HSE gives SrIr2Ge2 (space group I4/mmm) a density of states within about 0.2 eV of the Fermi level of 0.201 states/eV per atom.
rMS-RPBEl gives Al3 B1 N2 P2 (space group #156) a density of states within about 0.2 eV of the Fermi level of 0.039 states/eV per atom.
r²SCAN gives Ti2AlN (space group P63/mmc) a density of states within about 0.2 eV of the Fermi level of 0.445 states/eV per atom.
HSE gives La1 P1 S1 Sc1 (space group #160) a density of states within about 0.2 eV of the Fermi level of 0.310 states/eV per atom and a mean Fermi velocity of 7.113 10⁵ m/s.
r²SCAN predicts that NbO-type tungsten mononitride (+2% (001) biaxial strain) has a density of states within about 0.2 eV of the Fermi level of 0.272 states/eV per atom, a Drude plasma energy (mean over directions) of 5.346 eV, a Drude plasma energy (in the basal plane) of 5.373 eV, a Drude plasma energy (along c) of 5.293 eV, a resistivity times mean free path, ρλ (mean over directions) of 12.08 10⁻¹⁶ Ω m² and a resistivity times mean free path, ρλ (in the basal plane) of 12.05 10⁻¹⁶ Ω m².
LDA+SOC predicts that Ta2NbRe (space group Fm-3m) has a density of states within about 0.2 eV of the Fermi level of 0.729 states/eV per atom and a mean Fermi velocity of 6.355 10⁵ m/s.
r2SCAN+SOC predicts that Au1 Si1 (space group #71) has a density of states within about 0.2 eV of the Fermi level of 0.217 states/eV per atom and a mean Fermi velocity of 7.291 10⁵ m/s.
OFR2 predicts that Al1 Ir1 Nb1 Ti1 (space group #216) (remark: not the ground state) has a density of states within about 0.2 eV of the Fermi level of 0.564 states/eV per atom, a mean Fermi velocity of 2.392 10⁵ m/s, a spin polarisation near the Fermi level of -1.05 % and a largest spin moment on one atom of 1.478 μB.